At the r²SCAN level, Cd substituting for Al in Cu9GaAl2 (P4/mmm) (1 in 8) shows a D(E) averaged from about 0.4 eV below to about 0.4 eV above E_F of 0.277 states/eV per atom.
According to DFT-LDA, the (010) surface of Mn3Ga2Al (Cmmm) (11.4 Å film) (remark: doubtful: it includes the strain energy of another functional's geometry) has a surface energy per unit area of 2.18 J/m^2.
At the HSEsol level, the (010) surface of calcium nickel tungsten oxide (Ca2NiWO6) (P2_1/c) (8.3 Å film) shows a calculated VBM–CBM gap of 3.15 eV.
At the HISS level, the (010) surface of Ba2SrTaO6 (C2/m) (9.1 Å film) shows a D(E) averaged from about 0.2 eV below to about 0.2 eV above E_F of 0.427 states/eV per atom.
According to HSE, the (110) surface of Zr2TiCu (P4/mmm) (8.7 Å film) (remark: doubtful: it includes the strain energy of another functional's geometry) has a surface energy per unit area of 1.72 J/m^2.
According to r²SCAN, Ti substituting for Sn in δ-AuSn (P63/mmc) (6.25% Ti) has a D(E) averaged from about 0.4 eV below to about 0.4 eV above E_F of 0.383 states/eV per atom, a near-E_F spin polarization of 13.31 %, a M_tot per cell of 1.642 μB and a maximum local spin moment of 1.191 μB.
According to HSE, beryllium zinc sulfide (BeZn4S5) (R3m) has an E_f of -0.98 eV atom⁻¹.
According to r²SCAN, intermetallic ScHfPt (Pnma) has a unit-cell edge length a of 6.645 Å, a lattice constant b of 4.604 Å and a cell length c of 8.023 Å.